DFT results

An O atom (neighbours In at 2.10 Å (which has 6 O), In at 2.18 Å (6 O), In at 2.19 Å (5 O), In at 2.64 Å (6 O)) in amorphous In-Ga-Zn oxide (In:Ga:Zn = 3:2:1) (defect-free, quenched sample 8, 1 eV broadening, energy scale calibrated to ZnO's measured peak) was studied in r2SCAN with half a core hole (remark: such values missed their lab check; a learned potential made the glass), where its O K-edge onset energy (σ = 0.25 Mb) equals 531.08 eV, its normalized first moment of the O K-edge XAS spectrum over 528–548 eV equals 538.28 eV, its O K-edge NEXAFS peak position (1st of 2) equals 533.2 eV and its O K-edge photoabsorption peak location (no. 2 of 2) equals 539.7 eV.
Within LAK with a full core hole on r2SCAN geometries, an O atom (neighbours Zn at 2.02 Å (which has 4 O), Ga at 2.07 Å (5 O), Zn at 2.10 Å (4 O), In at 2.21 Å (5 O); 3.83 Å from the defect) at an O vacancy (charge +2; the missing O was bonded to 4 Zn; nearest metals Zn at 2.0 Å, Zn at 2.1 Å, Zn at 2.1 Å, Zn at 2.3 Å and Ga at 3.3 Å) in a-InGaZnO (In:Ga:Zn = 5:1:6) (broadening of 1 eV, energy axis shifted so the ZnO peak matches experiment) (remark: such values missed their lab check; a learned potential made the glass) is found to have an O K-edge onset energy (σ = 0.25 Mb) of 531.02 eV, a normalized first moment of the O K-edge XAS spectrum over 528–548 eV of 538.40 eV, an O K-edge NEXAFS peak position (1st of 6) of 531.9 eV, an O K-edge photoabsorption peak location (no. 2 of 6) of 534.3 eV, an oxygen K-edge NEXAFS peak position (3rd peak out of 6) of 535.9 eV and a location of the 4th of 6 maxima in the O K-edge absorption cross-section of 537.7 eV.
Within r2SCAN with a full core hole, a random O atom in amorphous InGaZnO4 quenched at 3 K/ps (no defects) (remark: such values missed their lab check; a learned potential made the glass) is found to have an O K-edge XANES onset at 0.25 Mb (mean of the 7 sites with 1 In and 2 Ga nearest neighbours, broadened by 1 eV, energy scale aligned to the measured ZnO peak) of 532.40 eV, a mean O K-edge absorption onset over the 8 sites bonded to 1 In, 1 Ga and 1 Zn (cross-section threshold 0.25 Mb, 1 eV broadening, calibrated to the measured ZnO peak) of 531.96 eV, a mean O K-edge absorption onset over the 4 sites bonded to 1 In, 1 Ga and 2 Zn (cross-section threshold 0.25 Mb, 1 eV broadening, calibrated to the measured ZnO peak) of 532.44 eV, an O K-edge XANES onset at 0.25 Mb (mean of the 3 sites with 1 In and 3 Zn nearest neighbours, broadened by 1 eV, energy scale aligned to the measured ZnO peak) of 532.01 eV, a spectral center of mass of the oxygen K-edge XAS within 528–548 eV, after 1 eV broadening and alignment to the measured ZnO peak, mean over 64 sites of 538.54 eV and an O K-edge absorption centroid (528–548 eV, 1 eV broadening, calibrated to the measured ZnO peak, minimum over 64 sites) of 537.67 eV.
An O atom (neighbours Ga at 1.84 Å (which has 4 O), Zn at 2.03 Å (5 O), Zn at 2.04 Å (5 O), Zn at 2.04 Å (4 O)) in amorphous Ga-Zn-O with Ga:Zn = 1:2 (quenched structure 1, no defects, broadening of 1 eV, energy axis shifted so the ZnO peak matches experiment) was studied in LAK with a full core hole on r2SCAN geometries (remark: such values missed their lab check; a learned potential made the glass), where its O K-edge onset energy (σ = 0.25 Mb) equals 532.45 eV, its normalized first moment of the O K-edge XAS spectrum over 528–548 eV equals 538.69 eV, its O K-edge NEXAFS peak position (1st of 2) equals 537.0 eV and its O K-edge photoabsorption peak location (no. 2 of 2) equals 541.5 eV.
An O atom (neighbours Ga at 1.93 Å (which has 4 O), In at 2.10 Å (6 O), In at 2.17 Å (6 O), In at 2.34 Å (7 O)) in amorphous In-Ga-O with In:Ga = 2:1 (quenched structure 4, no defects, broadening of 1 eV, energy axis shifted so the ZnO peak matches experiment) was studied in r2SCAN with half a core hole (remark: such values missed their lab check; a learned potential made the glass), where its O K-edge onset energy (σ = 0.25 Mb) equals 532.26 eV, its normalized first moment of the O K-edge XAS spectrum over 528–548 eV equals 538.80 eV, its O K-edge NEXAFS peak position (1st of 2) equals 534.1 eV and its O K-edge photoabsorption peak location (no. 2 of 2) equals 538.2 eV.
Within r2SCAN with a full core hole, an O atom (neighbours Zn at 1.99 Å (which has 4 O), In at 2.14 Å (6 O), In at 2.23 Å (6 O), In at 2.25 Å (5 O)) in a-InGaZnO (In:Ga:Zn = 3:1:2) (quenched structure 5, no defects, broadening of 1 eV, energy axis shifted so the ZnO peak matches experiment) (remark: such values missed their lab check; a learned potential made the glass) is found to have an O K-edge onset energy (σ = 0.25 Mb) of 531.58 eV, a normalized first moment of the O K-edge XAS spectrum over 528–548 eV of 538.47 eV, an O K-edge NEXAFS peak position (1st of 3) of 533.2 eV, an O K-edge photoabsorption peak location (no. 2 of 3) of 537.9 eV and an oxygen K-edge NEXAFS peak position (3rd peak out of 3) of 546.6 eV.
Within r2SCAN with half a core hole, an O atom (neighbours Zn at 1.90 Å (which has 4 O), Zn at 1.92 Å (4 O), Zn at 1.97 Å (4 O), Zn at 2.05 Å (4 O)) in a-InGaZnO (In:Ga:Zn = 1:1:2) (quenched structure 5, no defects, broadening of 1 eV, energy axis shifted so the ZnO peak matches experiment) (remark: such values missed their lab check; a learned potential made the glass) is found to have an O K-edge onset energy (σ = 0.25 Mb) of 532.24 eV, a normalized first moment of the O K-edge XAS spectrum over 528–548 eV of 539.14 eV, an O K-edge NEXAFS peak position (1st of 4) of 534.5 eV, an O K-edge photoabsorption peak location (no. 2 of 4) of 536.5 eV, an oxygen K-edge NEXAFS peak position (3rd peak out of 4) of 541.5 eV and a location of the 4th of 4 maxima in the O K-edge absorption cross-section of 545.2 eV.
An O atom (neighbours In at 2.02 Å (which has 5 O), In at 2.09 Å (5 O), In at 2.10 Å (3 O); 2.88 Å from the defect) at an O vacancy (charge 0; the missing O was bonded to 1 In and 2 Zn; nearest metals In at 1.7 Å, Zn at 1.7 Å, Zn at 2.6 Å, In at 3.5 Å and In at 3.6 Å) in amorphous In-Zn oxide (In:Zn = 5:1) (1 eV broadening, energy scale calibrated to ZnO's measured peak) was studied in r2SCAN with half a core hole (remark: such values missed their lab check; a learned potential made the glass), where its O K-edge onset energy (σ = 0.25 Mb) equals 531.14 eV, its normalized first moment of the O K-edge XAS spectrum over 528–548 eV equals 538.40 eV, its O K-edge NEXAFS peak position (1st of 4) equals 534.4 eV, its O K-edge photoabsorption peak location (no. 2 of 4) equals 537.9 eV, its oxygen K-edge NEXAFS peak position (3rd peak out of 4) equals 540.3 eV and its location of the 4th of 4 maxima in the O K-edge absorption cross-section equals 546.6 eV.
Within LAK with a full core hole on r2SCAN geometries, an O atom (neighbours Ga at 1.88 Å (which has 4 O), Ga at 1.93 Å (5 O), Zn at 2.17 Å (5 O), In at 2.29 Å (6 O)) in amorphous In-Ga-Zn oxide (In:Ga:Zn = 2:3:1) (defect-free, quenched sample 5, 1 eV broadening, energy scale calibrated to ZnO's measured peak) (remark: such values missed their lab check; a learned potential made the glass) is found to have an O K-edge onset energy (σ = 0.25 Mb) of 532.32 eV, a normalized first moment of the O K-edge XAS spectrum over 528–548 eV of 538.89 eV, an O K-edge NEXAFS peak position (1st of 3) of 535.0 eV, an O K-edge photoabsorption peak location (no. 2 of 3) of 538.2 eV and an oxygen K-edge NEXAFS peak position (3rd peak out of 3) of 545.2 eV.
Within LAK with a full core hole on r2SCAN geometries, an O atom (neighbours Ga at 1.81 Å (which has 4 O), In at 2.11 Å (5 O), In at 2.13 Å (5 O)) in amorphous In-Ga-Zn oxide (In:Ga:Zn = 2:1:1) (defect-free, quenched sample 5, 1 eV broadening, energy scale calibrated to ZnO's measured peak) (remark: such values missed their lab check; a learned potential made the glass) is found to have an O K-edge onset energy (σ = 0.25 Mb) of 531.76 eV, a normalized first moment of the O K-edge XAS spectrum over 528–548 eV of 538.67 eV, an O K-edge NEXAFS peak position (1st of 3) of 533.0 eV, an O K-edge photoabsorption peak location (no. 2 of 3) of 538.0 eV and an oxygen K-edge NEXAFS peak position (3rd peak out of 3) of 543.4 eV.
An O atom (neighbours Ga at 1.83 Å (which has 4 O), Ga at 1.90 Å (5 O), Zn at 1.92 Å (4 O)) in a-InGaZnO (In:Ga:Zn = 1:2:1) (quenched structure 5, no defects, broadening of 1 eV, energy axis shifted so the ZnO peak matches experiment) was studied in LAK with a full core hole on r2SCAN geometries (remark: such values missed their lab check; a learned potential made the glass), where its O K-edge onset energy (σ = 0.25 Mb) equals 532.39 eV, its normalized first moment of the O K-edge XAS spectrum over 528–548 eV equals 538.93 eV, its O K-edge NEXAFS peak position (1st of 3) equals 534.3 eV, its O K-edge photoabsorption peak location (no. 2 of 3) equals 538.3 eV and its oxygen K-edge NEXAFS peak position (3rd peak out of 3) equals 545.8 eV.
An O atom (neighbours Zn at 1.91 Å (which has 3 O), Zn at 1.98 Å (4 O), Zn at 2.05 Å (4 O), In at 2.27 Å (5 O); 1.65 Å from the defect) at an O vacancy (charge +2; the missing O was bonded to 4 Zn; nearest metals Zn at 1.9 Å, Zn at 2.2 Å, Zn at 2.5 Å, Zn at 2.5 Å and Zn at 3.3 Å) in amorphous In-Zn-O with In:Zn = 1:5 (broadening of 1 eV, energy axis shifted so the ZnO peak matches experiment) was studied in r2SCAN with half a core hole (remark: such values missed their lab check; a learned potential made the glass), where its O K-edge onset energy (σ = 0.25 Mb) equals 531.76 eV, its normalized first moment of the O K-edge XAS spectrum over 528–548 eV equals 538.72 eV, its O K-edge NEXAFS peak position (1st of 4) equals 533.9 eV, its O K-edge photoabsorption peak location (no. 2 of 4) equals 538.4 eV, its oxygen K-edge NEXAFS peak position (3rd peak out of 4) equals 543.4 eV and its location of the 4th of 4 maxima in the O K-edge absorption cross-section equals 546.2 eV.
An O atom (neighbours Ga at 1.82 Å (which has 4 O), Ga at 1.90 Å (4 O), Zn at 2.03 Å (4 O)) in amorphous Ga-Zn oxide (Ga:Zn = 5:1) (defect-free, quenched sample 4, 1 eV broadening, energy scale calibrated to ZnO's measured peak) was studied in r2SCAN with a full core hole (remark: such values missed their lab check; a learned potential made the glass), where its O K-edge onset energy (σ = 0.25 Mb) equals 532.65 eV, its normalized first moment of the O K-edge XAS spectrum over 528–548 eV equals 538.75 eV, its O K-edge NEXAFS peak position (1st of 4) equals 534.3 eV, its O K-edge photoabsorption peak location (no. 2 of 4) equals 536.0 eV, its oxygen K-edge NEXAFS peak position (3rd peak out of 4) equals 538.2 eV and its location of the 4th of 4 maxima in the O K-edge absorption cross-section equals 546.9 eV.
Within r2SCAN with half a core hole, an O atom (neighbours In at 2.08 Å (which has 4 O), In at 2.22 Å (6 O), In at 2.25 Å (6 O), In at 2.31 Å (5 O)) in amorphous In-Zn-O with In:Zn = 2:1 (quenched structure 8, no defects, broadening of 1 eV, energy axis shifted so the ZnO peak matches experiment) (remark: such values missed their lab check; a learned potential made the glass) is found to have an O K-edge onset energy (σ = 0.25 Mb) of 531.29 eV, a normalized first moment of the O K-edge XAS spectrum over 528–548 eV of 538.46 eV, an O K-edge NEXAFS peak position (1st of 3) of 533.7 eV, an O K-edge photoabsorption peak location (no. 2 of 3) of 538.6 eV and an oxygen K-edge NEXAFS peak position (3rd peak out of 3) of 546.6 eV.
Within LAK with a full core hole on r2SCAN geometries, an O atom (neighbours Ga at 1.83 Å (which has 4 O), Zn at 2.00 Å (4 O), Zn at 2.01 Å (4 O), Zn at 2.30 Å (5 O)) in amorphous Ga-Zn oxide (Ga:Zn = 1:5) (defect-free, quenched sample 1, 1 eV broadening, energy scale calibrated to ZnO's measured peak) (remark: such values missed their lab check; a learned potential made the glass) is found to have an O K-edge onset energy (σ = 0.25 Mb) of 532.19 eV, a normalized first moment of the O K-edge XAS spectrum over 528–548 eV of 538.35 eV, an O K-edge NEXAFS peak position (1st of 2) of 535.1 eV and an O K-edge photoabsorption peak location (no. 2 of 2) of 539.4 eV.
Within LAK with a full core hole on r2SCAN geometries, an O atom (of a hydroxyl; neighbours Ga at 1.87 Å (which has 4 O), In at 2.17 Å (6 O); H at 1.016 Å; 1.02 Å from the defect) at interstitial H (charge +1; as a hydroxyl; nearest metals Ga at 2.3 Å, In at 2.5 Å, Ga at 2.7 Å, Ga at 2.8 Å and In at 3.1 Å) in amorphous In-Ga-O with In:Ga = 1:2 (broadening of 1 eV, energy axis shifted so the ZnO peak matches experiment) (remark: such values missed their lab check; a learned potential made the glass) is found to have an O K-edge onset energy (σ = 0.25 Mb) of 533.73 eV, a normalized first moment of the O K-edge XAS spectrum over 528–548 eV of 539.52 eV, an O K-edge NEXAFS peak position (1st of 2) of 535.2 eV and an O K-edge photoabsorption peak location (no. 2 of 2) of 539.6 eV.